Calculated properties

InSiS3 (P-31m) | r2SCAN+rVV10 | theoretical density: 3.63 g/cm3 | formation energy with respect to competing phases: -1 meV per atom | E_coh: 4.07 eV per atom
MgRh2S4 (Fd-3m) | r²SCAN | theoretical density: 4.60 g/cm3 | formation energy with respect to competing phases: 33 meV per atom | E_coh: 4.38 eV per atom
EuYIn (P63/mmc) | r²SCAN | theoretical density: 6.53 g/cm3 | formation energy with respect to competing phases: 9 meV per atom | E_coh: 3.38 eV per atom | density of states at the Fermi energy: 0.48 per eV per atom
BaSm2PtO5 (P4/mbm) | r²SCAN | theoretical density: 8.96 g/cm3 | formation energy with respect to competing phases: -33 meV per atom
Dy2InTe (Cmcm) | r²SCAN | theoretical density: 8.30 g/cm3 | formation energy with respect to competing phases: -26 meV per atom | density of states at the Fermi energy: 0.46 per eV per atom
SmAgZnP2 (P3m1) | HSE | theoretical density: 6.40 g/cm3 | formation energy with respect to competing phases: 34 meV per atom
CuGePSe (Pmm2), no spin | r²SCAN | theoretical density: 5.00 g/cm3 | density of states at the Fermi energy: 0.117 per eV per atom
TlAg2GaSe4 (I-4) | r²SCAN | theoretical density: 6.19 g/cm3 | formation energy with respect to competing phases: 9 meV per atom | E_coh: 2.99 eV per atom
Co8Ni23Cu (P4/mmm) | r²SCAN | theoretical density: 9.15 g/cm3 | formation energy with respect to competing phases: 38 meV per atom | E_coh: 4.62 eV per atom | density of states at the Fermi energy: 1.18 per eV per atom
CaAuBi (P63mc) | r2SCAN+rVV10 | theoretical density: 9.62 g/cm3 | formation energy with respect to competing phases: 38 meV per atom | E_coh: 3.61 eV per atom | density of states at the Fermi energy: 0.05 per eV per atom
Sr8Cu4Mn6O15S4 (C2/m) | r2SCAN+rVV10 | theoretical density: 5.38 g/cm3 | formation energy with respect to competing phases: 19 meV per atom | E_coh: 5.19 eV per atom | density of states at the Fermi energy: 0.06 per eV per atom
VO(PO4) (P4/n) | r²SCAN | theoretical density: 3.37 g/cm3 | formation energy with respect to competing phases: -73 meV per atom | E_coh: 5.61 eV per atom
HoGa2 (P6/mmm) | r²SCAN | theoretical density: 8.27 g/cm3 | formation energy with respect to competing phases: -69 meV per atom | density of states at the Fermi energy: 0.35 per eV per atom
Dy3TeSe2 (P-3m1) | r2SCAN+rVV10 | theoretical density: 8.58 g/cm3 | density of states at the Fermi energy: 0.474 per eV per atom
Mg8Sc15TiO32 (R-3m) | PBE0 | theoretical density: 3.57 g/cm3 | formation energy with respect to competing phases: 36 meV per atom
Ti6C2N (P42/mnm) | r²SCAN | theoretical density: 4.68 g/cm3 | formation energy with respect to competing phases: 4 meV per atom | E_coh: 6.33 eV per atom | density of states at the Fermi energy: 0.57 per eV per atom
ZnZrF6 (R-3) | r²SCAN | theoretical density: 3.77 g/cm3 | formation energy with respect to competing phases: 15 meV per atom | E_coh: 5.01 eV per atom
3R β-CuSCN (R3m) | r²SCAN | theoretical density: 2.98 g/cm3 | formation energy with respect to competing phases: 286 meV per atom | E_coh: 4.68 eV per atom [experiment: CuSCN (phase not stated): density = 2843 kg/m³ (298 K)]
Y3In (P63/mmc) | r²SCAN | theoretical density: 5.43 g/cm3 | formation energy with respect to competing phases: 20 meV per atom | E_coh: 4.04 eV per atom | density of states at the Fermi energy: 0.76 per eV per atom
Ac3Cu (Cmcm) | r²SCAN | theoretical density: 8.44 g/cm3 | E_coh: 3.66 eV per atom
CuZn2AlS4 (I-42m) | r²SCAN | theoretical density: 3.83 g/cm3 | formation energy with respect to competing phases: 1 meV per atom | E_coh: 3.75 eV per atom
Y3Si6N11 (P4bm) | r²SCAN | theoretical density: 4.12 g/cm3 | formation energy with respect to competing phases: -44 meV per atom | E_coh: 6.19 eV per atom
Ba24Sn7OsO40 (I-4), spin polarisation off | r²SCAN | theoretical density: 5.99 g/cm3 | E_coh: 5.19 eV per atom
PbAc2I2 (R-3m) | r2SCAN+rVV10 | theoretical density: 6.86 g/cm3 | formation energy with respect to competing phases: -15 meV per atom | E_coh: 4.10 eV per atom